Simulation summary

Within derived from AMSET without the carriers' screening of phonons (r2SCAN's bands fitted to HSE06's, with spin-orbit coupling), and from the phonons' Boltzmann equation (r2SCAN+rVV10), Cd₄HgTe₅ (space group No. 160) is found to have a peak figure of merit with electrons at 300 K for the calculated lattice of 0.0634.

Within Boltzmann equation in the hybrid HSE06, MgPb₂O₅ (space group No. 63) (temperature: 300) is found to have a mean lattice thermal conductivity at 300 K by the Boltzmann equation in HSE06 of 5.73 W/(m K), a lattice thermal conductivity in its worst direction at 300 K by the Boltzmann equation in HSE06 of 4.53 W/(m K), a ratio of the best direction's lattice thermal conductivity to the worst's at 300 K by the Boltzmann equation in HSE06 of 1.46, a mean width of the phonons, as a share of their frequency, at 300 K by the Boltzmann equation in HSE06 of 4.17 % and a share of the lattice thermal conductivity that is tunnelling between modes at 300 K by the Boltzmann equation in HSE06 of 6.06 %.

Er2Sc3S6 (space group C2/m) was studied in r2SCAN, where its volume equals 20 Å³/atom.

Ag₂CeK₂S₄ (space group No. 12) was studied in r2SCAN+rVV10, where its bulk modulus equals 41 GPa.

CuCoHf₂Ge₂ (space group No. 156) was studied in r2SCAN, where its shear modulus equals 91 GPa and its Young's modulus equals 227 GPa.

Bi₂Sr (space group No. 63) was studied in r2SCAN+rVV10, where its energy of formation equals -0.7 eV/atom.

Within r2SCAN+rVV10, the (110) face of GaIn₃Te₄ (space group No. 121) is found to have an ionization energy of 4.2 eV.

Within r2SCAN+rVV10, Na₃Y₃B₄O₁₂ (space group No. 186) is found to have a density of 3.19 g/cm³, an energy above competing phases of 24 meV/atom and a cohesive energy of 6.47 eV/atom.

Mo₃Ni₂O₈ (space group No. 186) was studied in r2SCAN+U, with HSE06's ε∞, where its largest coupling of a longitudinal thickness vibration equals 1.2 %, its largest longitudinal piezoelectric voltage coefficient equals 68.2 mV m/N, its largest harvesting figure e31,f²/ε equals 5.6 GPa and its largest coupling of a shear thickness vibration equals 7.6 %.

Within r2SCAN, SnCdP₂ chalcopyrite is found to have a lattice thermal conductivity along a at 300 K by the Boltzmann equation in r2SCAN of 17.00 W/(m K), a lattice thermal conductivity along b at 300 K by the Boltzmann equation in r2SCAN of 17.00 W/(m K), a lattice thermal conductivity along c at 300 K by the Boltzmann equation in r2SCAN of 17.61 W/(m K), a free path beyond which half of the heat is carried at 300 K by the Boltzmann equation in r2SCAN of 334.1 nm, a mean lattice thermal conductivity with one isotope of each element at 300 K by the Boltzmann equation in r2SCAN of 17.96 W/(m K) and a share of the heat-carrying phonons' scattering that is by four-phonon collisions at 300 K by the Boltzmann equation in r2SCAN of 16.0 %. When SnCdP2 (I-42d) is measured, the thermal conductivity is 14 W/(m K) (chalcopyrite, 300 K).

The (101̄0) face of SnTi₃N₂ (space group No. 194) was studied in r2SCAN, where its surface energy equals 1.4 J/m2.

Within r2SCAN, Zn₃Co (space group No. 139) is found to have a largest atomic moment of 1.28 μB, a magnetisation of 0.24 T and a size of the spin polarisation at Fermi level of 53 %.